First-principles data

Formula & Space group & System & Method & Remark & Result \\
\hline
intermetallic ZrTiTa₁₀ & C2/m & - & HSE12+SOC & - & density of states within about 0.4 eV of the Fermi level 1.010 states/eV per atom \\
LaYPd₂O₅ (lanthanum yttrium palladium oxide) & Pm & - & r²SCAN+D3(BJ)-ATM & - & formation energy -2.4 eV per atom \\
MgPb₂SSe₂ & Cmc2₁ & - & PBEsol & doubtful & static dielectric constant 53 \\
Ag₂SnSTe₂ & Cmc2₁ & - & PET-OMat-S (machine-learned potential) & - & lowest optical phonon at the zone centre (negative if imaginary) 22.66 cm⁻¹; mean lattice thermal conductivity at 300 K 0.664 W/(m K); mean lattice thermal conductivity at 300 K with a single isotope of each element 0.666 W/(m K) \\
ZrS₃ (zirconium sulfide) & P2₁/m & - & GFN1-xTB (tight binding) & doubtful: it relaxed to a cell whose proportions differ from the given one's by over 8% & volume 19 Å³ per atom \\
intermetallic Zr₂RhHg & P4/mmm & - & HSE06 & doubtful: it relaxed to a cell whose proportions differ from the given one's by over 8% & elastic constant C44 -63.19 GPa \\
intermetallic Ca₂Mg₃Pd₂ & C2/m & -1% isotropic strain within the (001) plane & vdW-DF-C09 & - & density of states within about 0.2 eV of the Fermi level 0.485 states/eV per atom \\
Ba₂SrAl₂MoO₉ & P-3m1 & - & PBEsol & - & transverse speed of sound in a polycrystal 3.757 km/s; elastic Debye temperature 546.0 K \\
Cd₃Hg₂SeTe₄ & R3m & (10-10) biaxial strain, ε∥ = -2.4%, ε⊥ = 0 & r2SCAN & without LO-TO splitting & highest zone-center phonon frequency 175 cm⁻¹ \\
AgRhTe2 & R-3m & - & r2SCAN & - & lowest optical phonon at the zone centre (negative if imaginary) 45.63 cm⁻¹ \\
FeGeN₂ & P6₃/mmc & - & LDA & - & net magnetic moment 0.4 μB per atom \\
Cu₃PS₄ & P-43m & - & PBEsol & - & density of states within about 0.2 eV of the Fermi level 0.166 states/eV per atom; shear modulus (Hill average) 33.91 GPa; Young's modulus (Hill average) 90.81 GPa; elastic constant C11 121.2 GPa; elastic constant C12 80.47 GPa; elastic constant C44 47.72 GPa \\
In₂GaAlSbAs₃ & P1 & - & HSE06 & - & mean distance from Sb to its 4 nearest neighbours 2.710 Å \\
intermetallic Ba₂Zn₃ & R-3m & - & r2SCAN & - & density of states within about 0.2 eV of the Fermi level 1.086 states/eV per atom; Drude plasma energy (mean over directions) 3.044 eV; Drude plasma energy (in the basal plane) 3.174 eV; Drude plasma energy (along c) 2.765 eV; resistivity times mean free path, ρλ (mean over directions) 20.38 10⁻¹⁶ Ω m²; resistivity times mean free path, ρλ (in the basal plane) 18.42 10⁻¹⁶ Ω m² \\
CdMg₂Zn₂Se₅ (cadmium magnesium zinc selenide) & R3m & - & r2SCAN & - & mean electron effective mass 0.15 electron masses \\
intermetallic TaNbW₆ & P4/mmm & - & r2SCAN & - & volume 16 Å³ per atom \\
MgCdS₂ (magnesium cadmium sulfide) & R3m & under uniaxial strain of +1% in the [0001] direction & LDA & - & energy relative to the unstrained cell 0.439 meV/atom; uniaxial stress, positive in tension 0.726 GPa \\
Hf2CrIn & P4/mmm & - & PET-OMat-S (machine-learned potential) & - & volume 19 Å³ per atom \\
Cd₂Zn₃S₄Te & R3m & - & r2SCAN & - & formation energy -0.8 eV per atom \\
BaMg2Cu2 & I4/mmm & -0.75% uniaxial strain along [001] & HSE06 & - & volume 25 Å³ per atom \\
KMg2BO3Cl2 & R32 & - & r2SCAN & - & mean electron effective mass 0.52 electron masses \\
Sr2Ge3Al5 & P-4m2 & - & GAM & doubtful: it relaxed to a cell whose proportions differ from the given one's by over 8% & volume 21 Å³ per atom \\
Ba2Pt2Zn & Immm & - & WC & doubtful: it includes the strain energy of another functional's geometry & formation energy -0.6 eV per atom \\
ScInAlN₃ (scandium indium aluminum nitride) & P3m1 & - & PET-OMat-S (machine-learned potential) & - & bulk modulus 192 GPa \\